DFT results

We ran r2SCAN+rVV10 on monoclinic Ni-Ir-Bi compound NiIrBi6 [C2/m] and found that its ω_p is 2.54 eV, its root-mean-square Fermi velocity is 3.89 ×10⁵ m/s, its bulk resistivity × electron mean free path is 32.3 ×10⁻¹⁶ Ω m², its lowest Drude plasma frequency is 2.39 eV, its largest principal plasma frequency is 2.63 eV and its resistivity × MFP along the best axis is 30.3 ×10⁻¹⁶ Ω m².

We ran r2SCAN meta-GGA on monoclinic La-Au-Al compound La4AuAl [P21/m] and found that its ω_p is 2.41 eV, its root-mean-square Fermi velocity is 2.55 ×10⁵ m/s, its bulk resistivity × electron mean free path is 23.3 ×10⁻¹⁶ Ω m², its lowest Drude plasma frequency is 2.26 eV, its largest principal plasma frequency is 2.59 eV and its resistivity × MFP along the best axis is 20.3 ×10⁻¹⁶ Ω m².

We ran r2SCAN+rVV10 on orthorhombic HgGeS [Pmmn] and found that its ω_p is 1.14 eV, its root-mean-square Fermi velocity is 4.75 ×10⁵ m/s, its bulk resistivity × electron mean free path is 187 ×10⁻¹⁶ Ω m², its lowest Drude plasma frequency is 0.98 eV, its largest principal plasma frequency is 1.33 eV and its resistivity × MFP along the best axis is 146 ×10⁻¹⁶ Ω m².

When tetragonal Ta-Nb-Au compound Ta2Nb5Au [I4/mmm] is calculated with r2SCAN meta-GGA, the ω_p is 5.40 eV, the root-mean-square Fermi velocity is 4.96 ×10⁵ m/s, the bulk resistivity × electron mean free path is 9.06 ×10⁻¹⁶ Ω m², the lowest Drude plasma frequency is 5.22 eV, the largest principal plasma frequency is 5.48 eV and the resistivity × MFP along the best axis is 8.73 ×10⁻¹⁶ Ω m².